Relaxed structures from a DFT study of these cases:
- the Σ13 (320)[001] symmetric tilt grain boundary in fcc Cu; pulled along its normal at 0 K with the lateral lattice held, 50-site bicrystal 3.6 Å across at its narrowest with boundaries 13 Å apart
- a perfect crystal of fcc Cu; pulled normal to (320) at 0 K with the lateral lattice held and no shear, in its smallest cell

They can include metastable forms, forms that only their symmetry keeps from distorting, and reference structures, such as a clean host or a free molecule. Many lattices were held, and may come from another functional. Learned potentials proposed many of the starting structures, and made any amorphous part.

A periodic cell (50 Cu atoms), relaxed in r2SCAN with the lattice held, which leaves a compressive stress of 0.2 GPa along z:
50
Lattice="3.5828 0 0 1.7914 6.459 0 0 0 25.2929" pbc="T T T"
Cu 1.786 2.515 0.007
Cu 3.578 6.295 0.006
Cu 1.787 4.949 1.142
Cu 3.578 1.018 1.281
Cu 3.578 3.447 1.742
Cu 3.579 5.973 2.465
Cu 1.787 2.016 2.726
Cu 1.788 4.445 3.452
Cu 3.579 0.52 3.83
Cu 3.579 2.975 4.295
Cu 3.579 5.461 4.901
Cu 1.788 1.505 5.276
Cu 1.789 3.965 5.876
Cu 3.58 0.001 6.329
Cu 3.58 2.495 6.782
Cu 3.58 4.956 7.382
Cu 1.789 0.999 7.757
Cu 1.789 3.486 8.364
Cu 1.789 5.94 8.828
Cu 3.58 2.015 9.206
Cu 3.58 4.444 9.933
Cu 1.789 0.488 10.193
Cu 1.789 3.014 10.918
Cu 1.79 5.443 11.378
Cu 3.58 1.512 11.516
Cu 1.789 0.167 12.652
Cu 3.581 3.947 12.654
Cu 3.579 1.515 13.787
Cu 1.789 5.445 13.927
Cu 1.788 3.016 14.39
Cu 1.787 0.49 15.11
Cu 3.579 4.447 15.373
Cu 3.578 2.018 16.098
Cu 1.787 5.943 16.476
Cu 1.787 3.489 16.942
Cu 1.787 1.002 17.547
Cu 3.578 4.959 17.923
Cu 3.578 2.498 18.522
Cu 3.578 0.003 18.975
Cu 1.786 3.968 19.429
Cu 1.786 1.507 20.028
Cu 3.577 5.463 20.403
Cu 3.577 2.977 21.01
Cu 3.577 0.522 21.475
Cu 1.786 4.447 21.853
Cu 1.786 2.017 22.579
Cu 3.578 5.974 22.84
Cu 3.577 3.447 23.564
Cu 3.577 1.018 24.024
Cu 1.786 4.949 24.163

A periodic cell (50 Cu atoms), relaxed in r2SCAN with the lattice held, which leaves a tensile stress of 5.4 GPa along z:
50
Lattice="3.5828 0 0 1.7914 6.459 0 0 0 26.0517" pbc="T T T"
Cu 1.783 2.469 0.005
Cu 3.575 6.241 0.006
Cu 1.784 4.882 1.165
Cu 3.575 0.966 1.321
Cu 3.576 3.389 1.856
Cu 3.576 5.928 2.525
Cu 1.784 1.962 2.843
Cu 1.785 4.414 3.541
Cu 3.576 0.487 3.953
Cu 3.576 2.947 4.451
Cu 3.577 5.447 5.031
Cu 1.786 1.486 5.459
Cu 1.786 3.961 6.035
Cu 3.578 -0.001 6.518
Cu 3.578 2.497 7.002
Cu 3.578 4.972 7.577
Cu 1.787 1.011 8.006
Cu 1.787 3.511 8.585
Cu 1.788 5.971 9.084
Cu 3.579 2.044 9.496
Cu 3.58 4.496 10.193
Cu 1.788 0.53 10.512
Cu 1.788 3.069 11.18
Cu 1.789 5.492 11.716
Cu 3.579 1.576 11.872
Cu 1.788 0.218 13.032
Cu 3.581 3.99 13.032
Cu 3.579 1.576 14.191
Cu 1.789 5.493 14.347
Cu 1.788 3.069 14.882
Cu 1.787 0.531 15.551
Cu 3.579 4.497 15.869
Cu 3.578 2.045 16.567
Cu 1.787 5.972 16.979
Cu 1.787 3.512 17.477
Cu 1.786 1.013 18.057
Cu 3.577 4.973 18.485
Cu 3.577 2.498 19.061
Cu 3.577 0.001 19.544
Cu 1.786 3.963 20.028
Cu 1.786 1.488 20.603
Cu 3.577 5.448 21.031
Cu 3.576 2.949 21.611
Cu 3.576 0.489 22.11
Cu 1.785 4.416 22.521
Cu 1.784 1.963 23.219
Cu 3.576 5.929 23.538
Cu 3.576 3.391 24.206
Cu 3.575 0.967 24.742
Cu 1.784 4.883 24.898

A periodic cell (50 Cu atoms), relaxed in r2SCAN with the lattice held, which leaves a tensile stress of 9.9 GPa along z:
50
Lattice="3.5828 0 0 1.7914 6.459 0 0 0 26.8105" pbc="T T T"
Cu 1.788 2.444 0.004
Cu 3.58 6.216 0.003
Cu 1.789 4.844 1.188
Cu 3.579 0.941 1.364
Cu 3.579 3.36 1.967
Cu 3.58 5.905 2.587
Cu 1.788 1.93 2.963
Cu 1.789 4.401 3.632
Cu 3.58 0.469 4.079
Cu 3.581 2.935 4.603
Cu 3.581 5.443 5.164
Cu 1.79 1.48 5.638
Cu 1.79 3.965 6.196
Cu 3.581 0.005 6.706
Cu 3.581 2.504 7.216
Cu 3.581 4.99 7.773
Cu 1.79 1.027 8.248
Cu 1.79 3.534 8.808
Cu 1.791 6.001 9.333
Cu 3.582 2.068 9.78
Cu 3.583 4.539 10.448
Cu 1.791 0.564 10.826
Cu 1.791 3.11 11.443
Cu 1.791 5.527 12.048
Cu 3.583 1.626 12.224
Cu 1.791 0.253 13.409
Cu 3.581 4.027 13.417
Cu 3.582 1.625 14.593
Cu 1.791 5.528 14.77
Cu 1.79 3.11 15.372
Cu 1.79 0.565 15.993
Cu 3.581 4.539 16.368
Cu 3.581 2.068 17.038
Cu 1.789 6.001 17.484
Cu 1.789 3.534 18.008
Cu 1.788 1.027 18.57
Cu 3.58 4.989 19.043
Cu 3.58 2.504 19.601
Cu 3.58 0.005 20.111
Cu 1.789 3.965 20.621
Cu 1.789 1.479 21.179
Cu 3.58 5.442 21.653
Cu 3.579 2.935 22.214
Cu 3.579 0.469 22.738
Cu 1.788 4.401 23.185
Cu 1.787 1.93 23.853
Cu 3.579 5.905 24.23
Cu 3.579 3.359 24.849
Cu 3.579 0.941 25.453
Cu 1.788 4.844 25.629

A periodic cell (50 Cu atoms), relaxed in r2SCAN with the lattice held, which leaves a tensile stress of 13.6 GPa along z:
50
Lattice="3.5828 0 0 1.7914 6.459 0 0 0 27.5693" pbc="T T T"
Cu 3.581 6.209 0.003
Cu 1.79 4.822 1.212
Cu 3.581 0.933 1.412
Cu 3.581 3.346 2.079
Cu 3.581 5.895 2.651
Cu 1.79 1.91 3.09
Cu 1.79 4.396 3.728
Cu 3.581 0.456 4.209
Cu 3.582 2.929 4.751
Cu 3.582 5.438 5.303
Cu 1.791 1.474 5.816
Cu 1.791 3.965 6.363
Cu 3.582 0.005 6.895
Cu 3.582 2.505 7.427
Cu 3.582 4.996 7.975
Cu 1.791 1.032 8.487
Cu 1.791 3.541 9.039
Cu 1.792 6.014 9.581
Cu 3.583 2.075 10.063
Cu 3.584 4.561 10.702
Cu 1.792 0.577 11.138
Cu 1.793 3.126 11.713
Cu 1.792 5.54 12.378
Cu 3.585 1.65 12.577
Cu 1.792 0.263 13.787
Cu 3.577 4.046 13.789
Cu 3.584 1.65 14.997
Cu 1.792 5.541 15.197
Cu 1.793 3.127 15.861
Cu 1.792 0.578 16.437
Cu 3.584 4.561 16.873
Cu 3.584 2.075 17.512
Cu 1.793 6.015 17.994
Cu 1.792 3.542 18.536
Cu 1.792 1.033 19.088
Cu 3.583 4.997 19.601
Cu 3.583 2.506 20.148
Cu 3.583 0.006 20.68
Cu 1.792 3.966 21.211
Cu 1.792 1.475 21.76
Cu 3.583 5.439 22.272
Cu 3.583 2.93 22.825
Cu 3.582 0.457 23.367
Cu 1.79 4.397 23.847
Cu 1.789 1.912 24.489
Cu 3.581 5.895 24.922
Cu 3.58 3.346 25.501
Cu 3.581 0.931 26.162
Cu 1.789 4.824 26.362
Cu 1.793 2.426 27.559

A periodic cell (50 Cu atoms), relaxed in r2SCAN with the lattice held, which leaves a tensile stress of 16.4 GPa along z:
50
Lattice="3.5828 0 0 1.7914 6.459 0 0 0 28.3281" pbc="T T T"
Cu 3.588 6.212 0.001
Cu 1.795 4.811 1.239
Cu 3.587 0.934 1.461
Cu 3.587 3.344 2.192
Cu 3.587 5.894 2.719
Cu 1.796 1.899 3.219
Cu 1.796 4.399 3.825
Cu 3.587 0.45 4.342
Cu 3.587 2.929 4.897
Cu 3.587 5.437 5.445
Cu 1.796 1.473 5.989
Cu 1.796 3.966 6.534
Cu 0.004 0.006 7.084
Cu 3.586 2.505 7.635
Cu 3.586 4.999 8.179
Cu 1.795 1.034 8.723
Cu 1.795 3.542 9.271
Cu 1.796 6.021 9.826
Cu 3.587 2.073 10.343
Cu 3.587 4.571 10.952
Cu 1.796 0.579 11.445
Cu 1.796 3.129 11.982
Cu 1.794 5.542 12.701
Cu 3.587 1.658 12.928
Cu 3.579 4.057 14.138
Cu 1.795 0.258 14.166
Cu 3.587 1.66 15.403
Cu 1.795 5.536 15.624
Cu 1.797 3.127 16.358
Cu 1.796 0.576 16.883
Cu 3.587 4.571 17.384
Cu 3.587 2.07 17.989
Cu 1.796 6.02 18.506
Cu 1.795 3.541 19.062
Cu 1.795 1.032 19.609
Cu 3.586 4.997 20.155
Cu 3.587 2.504 20.698
Cu 0.004 0.005 21.249
Cu 1.796 3.965 21.8
Cu 1.796 1.471 22.344
Cu 3.588 5.436 22.887
Cu 3.588 2.928 23.436
Cu 3.587 0.449 23.991
Cu 1.796 4.397 24.507
Cu 1.796 1.899 25.117
Cu 3.587 5.892 25.61
Cu 3.587 3.342 26.145
Cu 3.588 0.93 26.867
Cu 1.796 4.813 27.092
Cu 1.8 2.414 28.308

A periodic cell (50 Cu atoms), relaxed in r2SCAN with the lattice held, which leaves a tensile stress of 15.9 GPa along z:
50
Lattice="3.5828 0 0 1.7914 6.459 0 0 0 29.0869" pbc="T T T"
Cu 3.585 6.262 0.003
Cu 1.795 4.917 1.357
Cu 3.586 0.955 1.827
Cu 3.586 3.448 2.539
Cu 3.586 5.955 2.899
Cu 1.794 1.962 3.498
Cu 1.794 4.483 4.046
Cu 3.585 0.517 4.57
Cu 3.585 3.004 5.149
Cu 3.585 5.514 5.664
Cu 1.794 1.541 6.225
Cu 1.794 4.042 6.749
Cu 3.586 0.078 7.298
Cu 3.587 2.575 7.849
Cu 3.587 5.072 8.382
Cu 1.795 1.108 8.937
Cu 1.796 3.608 9.464
Cu 1.795 6.102 10.012
Cu 3.587 2.136 10.559
Cu 3.587 4.646 11.097
Cu 1.795 0.672 11.66
Cu 1.795 3.167 12.154
Cu 1.794 5.684 12.758
Cu 3.586 1.676 13.269
Cu 3.586 4.192 13.679
Cu 1.794 0.209 14.544
Cu 3.584 1.549 15.904
Cu 1.793 5.515 16.383
Cu 1.793 3.02 17.092
Cu 1.793 0.515 17.451
Cu 3.585 4.507 18.052
Cu 3.585 1.986 18.597
Cu 1.794 5.953 19.123
Cu 1.794 3.464 19.702
Cu 1.794 0.955 20.217
Cu 3.585 4.928 20.778
Cu 3.585 2.427 21.301
Cu 1.793 6.392 21.851
Cu 1.793 3.894 22.402
Cu 1.792 1.398 22.936
Cu 3.584 5.363 23.489
Cu 3.583 2.862 24.017
Cu 3.584 0.369 24.565
Cu 1.792 4.336 25.111
Cu 1.793 1.827 25.651
Cu 3.584 5.8 26.212
Cu 3.584 3.304 26.707
Cu 3.585 0.79 27.311
Cu 1.793 4.795 27.816
Cu 1.794 2.282 28.239

A periodic cell (50 Cu atoms), relaxed in r2SCAN with the lattice held, which leaves a tensile stress of 16.1 GPa along z:
50
Lattice="3.5828 0 0 1.7914 6.459 0 0 0 28.7075" pbc="T T T"
Cu 3.587 6.237 0.014
Cu 1.794 4.842 1.293
Cu 3.586 0.953 1.591
Cu 3.584 3.4 2.4
Cu 3.585 5.934 2.781
Cu 1.793 1.926 3.359
Cu 1.793 4.446 3.927
Cu 3.585 0.483 4.442
Cu 3.585 2.967 5.02
Cu 3.586 5.477 5.543
Cu 1.795 1.504 6.098
Cu 1.795 4.004 6.63
Cu 3.587 0.04 7.178
Cu 3.587 2.538 7.728
Cu 3.587 5.034 8.268
Cu 1.796 1.07 8.815
Cu 1.796 3.573 9.351
Cu 1.796 6.061 9.9
Cu 3.587 2.102 10.435
Cu 3.587 4.606 11.007
Cu 1.796 0.631 11.533
Cu 1.796 3.142 12.05
Cu 1.796 5.635 12.671
Cu 3.588 1.654 13.099
Cu 3.586 4.143 13.662
Cu 1.797 0.211 14.369
Cu 3.589 1.613 15.667
Cu 1.799 5.534 16.047
Cu 1.799 3.065 16.815
Cu 1.798 0.543 17.182
Cu 3.591 4.546 17.773
Cu 3.591 2.024 18.331
Cu 1.799 5.99 18.852
Cu 1.799 3.504 19.431
Cu 1.799 0.994 19.951
Cu 3.59 4.966 20.509
Cu 3.589 2.466 21.039
Cu 1.798 6.431 21.588
Cu 1.797 3.932 22.138
Cu 1.797 1.437 22.679
Cu 3.589 5.402 23.223
Cu 3.588 2.897 23.762
Cu 3.588 0.412 24.312
Cu 1.797 4.366 24.838
Cu 1.797 1.866 25.43
Cu 3.588 5.841 25.932
Cu 3.588 3.32 26.468
Cu 3.588 0.843 27.095
Cu 1.797 4.805 27.468
Cu 1.798 2.334 28.145

A periodic cell (50 Cu atoms), relaxed in r2SCAN with the lattice held, which leaves a tensile stress of 16.2 GPa along z:
50
Lattice="3.5828 0 0 1.7914 6.459 0 0 0 28.5178" pbc="T T T"
Cu 3.591 6.22 0.002
Cu 1.796 4.817 1.256
Cu 3.59 0.958 1.487
Cu 3.585 3.376 2.307
Cu 3.586 5.922 2.729
Cu 1.793 1.913 3.285
Cu 1.792 4.428 3.865
Cu 3.584 0.469 4.377
Cu 3.583 2.952 4.949
Cu 3.583 5.462 5.48
Cu 1.792 1.491 6.031
Cu 1.791 3.989 6.567
Cu 3.582 0.027 7.116
Cu 3.581 2.526 7.665
Cu 3.58 5.021 8.209
Cu 1.788 1.058 8.752
Cu 1.788 3.563 9.295
Cu 1.788 6.047 9.846
Cu 3.578 2.095 10.372
Cu 3.578 4.594 10.97
Cu 1.787 0.618 11.467
Cu 1.787 3.141 12.006
Cu 1.788 5.614 12.642
Cu 3.579 1.656 13.004
Cu 3.576 4.123 13.709
Cu 1.792 0.231 14.261
Cu 3.588 1.635 15.537
Cu 1.796 5.519 15.829
Cu 1.799 3.077 16.646
Cu 1.798 0.542 17.028
Cu 3.591 4.552 17.608
Cu 3.591 2.032 18.178
Cu 1.8 5.997 18.693
Cu 1.801 3.515 19.272
Cu 1.801 1.005 19.797
Cu 3.592 4.979 20.352
Cu 3.592 2.48 20.886
Cu 1.801 6.447 21.436
Cu 1.801 3.947 21.986
Cu 1.801 1.455 22.531
Cu 3.593 5.42 23.07
Cu 3.593 2.913 23.617
Cu 3.593 0.434 24.169
Cu 1.802 4.381 24.683
Cu 1.803 1.887 25.3
Cu 3.594 5.866 25.775
Cu 3.594 3.33 26.333
Cu 3.593 0.881 26.982
Cu 1.802 4.813 27.278
Cu 1.804 2.372 28.141

A periodic cell (50 Cu atoms), relaxed in PBEsol with the lattice held, which leaves a compressive stress of 0.2 GPa along z:
50
Lattice="3.5692 0 0 1.7846 6.4345 0 0 0 25.197" pbc="T T T"
Cu 1.781 2.503 0
Cu 3.567 6.265 -0.001
Cu 1.782 4.927 1.13
Cu 3.568 1.01 1.269
Cu 3.567 3.43 1.718
Cu 3.568 5.946 2.448
Cu 1.783 2.005 2.71
Cu 1.784 4.425 3.43
Cu 3.568 0.515 3.809
Cu 3.569 2.961 4.27
Cu 3.569 5.437 4.875
Cu 1.785 1.495 5.251
Cu 1.785 3.946 5.846
Cu 1.785 6.431 6.299
Cu 3.57 2.481 6.75
Cu 3.57 4.933 7.346
Cu 1.786 0.991 7.723
Cu 1.786 3.468 8.326
Cu 1.786 5.913 8.788
Cu 3.571 2.003 9.166
Cu 3.571 4.422 9.887
Cu 1.786 0.481 10.149
Cu 1.787 2.999 10.88
Cu 1.787 5.418 11.328
Cu 3.571 1.501 11.466
Cu 1.786 0.165 12.598
Cu 3.571 3.927 12.598
Cu 3.57 1.501 13.73
Cu 1.786 5.419 13.868
Cu 1.786 2.999 14.316
Cu 1.785 0.483 15.047
Cu 3.57 4.424 15.308
Cu 3.569 2.005 16.03
Cu 1.785 5.915 16.407
Cu 1.785 3.47 16.869
Cu 1.784 0.994 17.474
Cu 3.569 4.935 17.849
Cu 3.568 2.485 18.445
Cu 3.568 0 18.897
Cu 1.783 3.95 19.348
Cu 1.784 1.499 19.945
Cu 3.568 5.441 20.319
Cu 3.568 2.965 20.926
Cu 3.568 0.519 21.386
Cu 1.784 4.43 21.764
Cu 1.783 2.011 22.485
Cu 3.568 5.952 22.746
Cu 3.567 3.434 23.48
Cu 3.566 1.014 23.926
Cu 1.783 4.933 24.063

A periodic cell (50 Cu atoms), relaxed in PBEsol with the lattice held, which leaves a tensile stress of 5.6 GPa along z:
50
Lattice="3.5692 0 0 1.7846 6.4345 0 0 0 25.9529" pbc="T T T"
Cu 1.775 2.46 -0.001
Cu 3.561 6.212 0.001
Cu 1.777 4.865 1.156
Cu 3.561 0.963 1.31
Cu 3.561 3.376 1.833
Cu 3.562 5.907 2.509
Cu 1.777 1.956 2.83
Cu 1.778 4.399 3.521
Cu 3.562 0.487 3.933
Cu 3.563 2.938 4.428
Cu 3.563 5.428 5.006
Cu 1.778 1.482 5.434
Cu 1.778 3.948 6.006
Cu 3.563 0.002 6.489
Cu 3.563 2.49 6.971
Cu 3.563 4.956 7.543
Cu 1.778 1.01 7.972
Cu 1.779 3.5 8.549
Cu 1.779 5.952 9.045
Cu 3.563 2.04 9.456
Cu 3.564 4.482 10.148
Cu 1.779 0.532 10.468
Cu 1.779 3.062 11.145
Cu 1.779 5.475 11.668
Cu 3.564 1.573 11.822
Cu 1.779 0.225 12.977
Cu 3.564 3.979 12.978
Cu 3.563 1.571 14.132
Cu 1.78 5.474 14.287
Cu 1.778 3.061 14.808
Cu 1.778 0.531 15.486
Cu 3.563 4.481 15.805
Cu 3.563 2.039 16.498
Cu 1.778 5.95 16.909
Cu 1.778 3.499 17.404
Cu 1.778 1.008 17.982
Cu 3.562 4.955 18.411
Cu 3.562 2.488 18.983
Cu 3.562 0 19.464
Cu 1.777 3.948 19.948
Cu 1.777 1.481 20.518
Cu 3.561 5.427 20.949
Cu 3.561 2.936 21.526
Cu 3.561 0.484 22.02
Cu 1.777 4.396 22.433
Cu 1.776 1.954 23.124
Cu 3.561 5.905 23.444
Cu 3.56 3.375 24.121
Cu 3.56 0.961 24.643
Cu 1.776 4.864 24.798

A periodic cell (50 Cu atoms), relaxed in PBEsol with the lattice held, which leaves a tensile stress of 10.2 GPa along z:
50
Lattice="3.5692 0 0 1.7846 6.4345 0 0 0 26.7088" pbc="T T T"
Cu 1.779 2.435 0.002
Cu 3.563 6.188 -0.002
Cu 1.778 4.826 1.178
Cu 3.562 0.936 1.353
Cu 3.563 3.344 1.943
Cu 3.563 5.88 2.571
Cu 1.778 1.92 2.948
Cu 1.779 4.38 3.611
Cu 3.563 0.462 4.059
Cu 3.563 2.92 4.578
Cu 3.563 5.416 5.138
Cu 1.779 1.468 5.612
Cu 1.779 3.943 6.167
Cu 5.348 6.432 6.676
Cu 3.563 2.486 7.184
Cu 3.563 4.962 7.738
Cu 1.779 1.013 8.213
Cu 1.779 3.51 8.772
Cu 1.779 5.968 9.293
Cu 3.564 2.051 9.74
Cu 3.563 4.51 10.402
Cu 1.779 0.55 10.78
Cu 1.779 3.086 11.408
Cu 1.78 5.494 11.999
Cu 3.563 1.605 12.173
Cu 1.779 0.242 13.353
Cu 3.563 3.996 13.354
Cu 3.564 1.604 14.532
Cu 1.779 5.494 14.707
Cu 1.779 3.087 15.297
Cu 1.779 0.55 15.926
Cu 3.564 4.51 16.302
Cu 3.563 2.05 16.965
Cu 1.779 5.968 17.413
Cu 1.779 3.511 17.932
Cu 1.778 1.014 18.492
Cu 3.563 4.962 18.967
Cu 3.563 2.486 19.52
Cu 5.348 6.432 20.03
Cu 1.778 3.943 20.539
Cu 1.779 1.468 21.092
Cu 3.563 5.416 21.567
Cu 3.563 2.92 22.127
Cu 3.563 0.462 22.647
Cu 1.778 4.38 23.095
Cu 1.778 1.92 23.757
Cu 3.563 5.881 24.135
Cu 3.563 3.343 24.761
Cu 3.562 0.936 25.353
Cu 1.778 4.825 25.528

A periodic cell (50 Cu atoms), relaxed in PBEsol with the lattice held, which leaves a tensile stress of 14.0 GPa along z:
50
Lattice="3.5692 0 0 1.7846 6.4345 0 0 0 27.4647" pbc="T T T"
Cu 1.779 2.422 -0.002
Cu 1.778 4.805 1.199
Cu 3.562 0.927 1.397
Cu 3.562 3.33 2.048
Cu 3.562 5.87 2.633
Cu 1.778 1.901 3.068
Cu 1.777 4.374 3.702
Cu 3.562 0.45 4.184
Cu 3.562 2.913 4.723
Cu 3.562 5.411 5.272
Cu 1.778 1.461 5.788
Cu 1.777 3.942 6.329
Cu 5.346 6.43 6.862
Cu 3.562 2.485 7.392
Cu 3.562 4.965 7.936
Cu 1.778 1.016 8.449
Cu 1.777 3.514 8.999
Cu 1.778 5.976 9.537
Cu 3.563 2.052 10.02
Cu 3.562 4.525 10.653
Cu 1.778 0.556 11.088
Cu 1.777 3.096 11.673
Cu 1.778 5.5 12.325
Cu 3.563 1.621 12.522
Cu 1.778 0.243 13.727
Cu 3.563 4.005 13.722
Cu 3.563 1.62 14.932
Cu 1.779 5.497 15.13
Cu 1.778 3.094 15.783
Cu 1.779 0.555 16.366
Cu 3.564 4.524 16.803
Cu 3.564 2.05 17.434
Cu 1.779 5.976 17.917
Cu 1.779 3.512 18.455
Cu 1.779 1.014 19.006
Cu 3.563 4.964 19.518
Cu 3.563 2.483 20.063
Cu 5.348 6.429 20.594
Cu 1.779 3.94 21.124
Cu 1.779 1.46 21.668
Cu 3.563 5.41 22.182
Cu 3.563 2.911 22.731
Cu 3.563 0.449 23.27
Cu 1.778 4.374 23.753
Cu 1.778 1.9 24.386
Cu 3.563 5.869 24.821
Cu 3.563 3.33 25.403
Cu 3.562 0.927 26.057
Cu 1.778 4.804 26.254
Cu 3.562 6.182 27.459

A periodic cell (50 Cu atoms), relaxed in PBEsol with the lattice held, which leaves a tensile stress of 16.9 GPa along z:
50
Lattice="3.5692 0 0 1.7846 6.4345 0 0 0 28.2206" pbc="T T T"
Cu 1.781 4.798 1.223
Cu 3.566 0.931 1.444
Cu 3.566 3.332 2.158
Cu 3.566 5.873 2.696
Cu 1.781 1.894 3.192
Cu 1.781 4.381 3.796
Cu 3.566 0.446 4.314
Cu 3.566 2.915 4.866
Cu 3.566 5.412 5.414
Cu 1.782 1.461 5.957
Cu 1.781 3.944 6.499
Cu 5.351 6.432 7.048
Cu 3.566 2.485 7.597
Cu 3.566 4.968 8.139
Cu 1.782 1.018 8.682
Cu 1.782 3.513 9.231
Cu 1.782 5.983 9.783
Cu 3.567 2.048 10.3
Cu 3.566 4.534 10.905
Cu 1.782 0.555 11.399
Cu 1.783 3.097 11.94
Cu 1.783 5.497 12.651
Cu 3.567 1.629 12.873
Cu 1.783 0.237 14.103
Cu 3.562 4.013 14.106
Cu 3.568 1.628 15.335
Cu 1.783 5.498 15.556
Cu 1.783 3.095 16.264
Cu 1.783 0.555 16.809
Cu 3.568 4.532 17.3
Cu 3.568 2.046 17.908
Cu 1.783 5.981 18.424
Cu 1.783 3.512 18.974
Cu 1.783 1.015 19.525
Cu 3.567 4.966 20.066
Cu 3.567 2.483 20.609
Cu 5.351 6.429 21.159
Cu 1.782 3.942 21.707
Cu 1.782 1.459 22.249
Cu 3.567 5.409 22.793
Cu 3.567 2.913 23.341
Cu 3.566 0.445 23.891
Cu 1.782 4.378 24.409
Cu 1.782 1.893 25.017
Cu 3.567 5.87 25.506
Cu 3.566 3.33 26.054
Cu 3.566 0.927 26.757
Cu 1.782 4.799 26.981
Cu 1.782 2.414 28.193
Cu 3.567 6.19 28.213

A periodic cell (50 Cu atoms), relaxed in PBEsol with the lattice held, which leaves a tensile stress of 19.2 GPa along z:
50
Lattice="3.5692 0 0 1.7846 6.4345 0 0 0 28.9766" pbc="T T T"
Cu 1.782 4.796 1.246
Cu 3.567 0.936 1.493
Cu 3.567 3.338 2.263
Cu 3.566 5.878 2.761
Cu 1.782 1.892 3.312
Cu 1.781 4.388 3.893
Cu 3.566 0.444 4.443
Cu 3.566 2.918 5.002
Cu 3.566 5.412 5.559
Cu 1.781 1.461 6.122
Cu 1.782 3.944 6.67
Cu 5.351 6.43 7.232
Cu 3.567 2.483 7.796
Cu 3.566 4.965 8.345
Cu 1.782 1.015 8.908
Cu 1.782 3.507 9.466
Cu 1.782 5.981 10.023
Cu 3.567 2.037 10.573
Cu 3.566 4.533 11.157
Cu 1.782 0.548 11.701
Cu 1.782 3.087 12.21
Cu 1.783 5.49 12.969
Cu 3.567 1.625 13.219
Cu 1.783 0.221 14.477
Cu 3.57 4.016 14.46
Cu 3.567 1.625 15.736
Cu 1.783 5.485 15.983
Cu 1.782 3.083 16.749
Cu 1.783 0.544 17.251
Cu 3.567 4.53 17.799
Cu 3.567 2.033 18.382
Cu 1.783 5.977 18.93
Cu 1.783 3.502 19.49
Cu 1.783 1.009 20.047
Cu 3.567 4.961 20.61
Cu 3.568 2.477 21.157
Cu 1.782 6.425 21.721
Cu 1.783 3.939 22.285
Cu 1.783 1.456 22.833
Cu 3.568 5.407 23.397
Cu 3.567 2.915 23.954
Cu 3.568 0.44 24.512
Cu 1.782 4.384 25.061
Cu 1.783 1.888 25.646
Cu 3.568 5.873 26.188
Cu 3.567 3.335 26.701
Cu 3.567 0.93 27.452
Cu 1.783 4.797 27.706
Cu 1.783 2.405 28.938
Cu 3.567 6.201 28.963

A periodic cell (50 Cu atoms), relaxed in PBEsol with the lattice held, which leaves a tensile stress of 20.6 GPa along z:
50
Lattice="3.5692 0 0 1.7846 6.4345 0 0 0 29.7325" pbc="T T T"
Cu 1.782 4.807 1.276
Cu 3.568 0.948 1.553
Cu 3.564 3.354 2.367
Cu 3.566 5.891 2.835
Cu 1.781 1.897 3.438
Cu 1.78 4.403 3.996
Cu 3.565 0.447 4.578
Cu 3.565 2.928 5.139
Cu 3.565 5.414 5.71
Cu 1.78 1.463 6.287
Cu 1.78 3.945 6.845
Cu 5.35 6.43 7.422
Cu 3.564 2.478 7.999
Cu 3.565 4.959 8.557
Cu 1.78 1.009 9.134
Cu 1.78 3.495 9.703
Cu 1.78 5.976 10.268
Cu 3.565 2.02 10.848
Cu 3.564 4.524 11.408
Cu 1.78 0.532 12.008
Cu 1.778 3.07 12.48
Cu 1.779 5.474 13.289
Cu 3.564 1.614 13.566
Cu 3.575 4.018 14.84
Cu 1.779 0.2 14.853
Cu 3.563 1.615 16.141
Cu 1.779 5.472 16.416
Cu 1.778 3.067 17.234
Cu 1.778 0.53 17.698
Cu 3.563 4.523 18.301
Cu 3.564 2.018 18.86
Cu 1.779 5.974 19.44
Cu 1.779 3.494 20.004
Cu 1.779 1.007 20.573
Cu 3.563 4.958 21.15
Cu 3.564 2.476 21.709
Cu 5.348 6.428 22.285
Cu 1.779 3.942 22.861
Cu 1.779 1.462 23.42
Cu 3.564 5.412 23.997
Cu 3.564 2.927 24.567
Cu 3.564 0.445 25.131
Cu 1.779 4.401 25.711
Cu 1.78 1.897 26.271
Cu 3.565 5.89 26.873
Cu 3.564 3.354 27.34
Cu 3.566 0.948 28.156
Cu 1.782 4.807 28.432
Cu 1.79 2.402 29.722
Cu 3.567 6.221 29.72

A periodic cell (50 Cu atoms), relaxed in RPBE with the lattice held, which leaves a compressive stress of 0.2 GPa along z:
50
Lattice="3.6801 0 0 1.84 6.6343 0 0 0 25.9795" pbc="T T T"
Cu 1.835 2.588 0.003
Cu 3.675 6.461 0.003
Cu 1.836 5.087 1.171
Cu 3.675 1.044 1.314
Cu 3.676 3.54 1.79
Cu 3.677 6.133 2.528
Cu 1.836 2.069 2.801
Cu 1.837 4.564 3.542
Cu 3.677 0.532 3.932
Cu 3.677 3.052 4.414
Cu 3.677 5.606 5.03
Cu 1.838 1.54 5.419
Cu 1.838 4.069 6.031
Cu 5.518 6.629 6.498
Cu 3.678 2.556 6.965
Cu 3.679 5.083 7.577
Cu 1.839 1.017 7.966
Cu 1.839 3.572 8.583
Cu 1.84 6.092 9.064
Cu 3.679 2.059 9.453
Cu 3.68 4.554 10.195
Cu 1.84 0.49 10.467
Cu 1.84 3.083 11.207
Cu 1.841 5.579 11.682
Cu 3.68 1.536 11.823
Cu 1.84 0.164 12.992
Cu 3.682 4.038 12.993
Cu 3.68 1.539 14.16
Cu 1.84 5.581 14.302
Cu 1.84 3.086 14.78
Cu 1.839 0.493 15.516
Cu 3.68 4.557 15.791
Cu 3.679 2.061 16.531
Cu 1.839 6.094 16.921
Cu 1.839 3.574 17.403
Cu 1.839 1.019 18.019
Cu 3.678 5.086 18.409
Cu 3.678 2.557 19.019
Cu 5.518 6.63 19.487
Cu 1.838 4.069 19.956
Cu 1.838 1.541 20.565
Cu 3.678 5.607 20.956
Cu 3.677 3.053 21.571
Cu 3.677 0.533 22.054
Cu 1.837 4.566 22.444
Cu 1.836 2.071 23.184
Cu 3.677 6.135 23.457
Cu 3.676 3.543 24.195
Cu 3.675 1.048 24.674
Cu 1.835 5.089 24.814
